When NiSbO(PO4)2 (Pnma) is calculated with r2SCAN+U, the ΔEf is -1.88 eV per atom.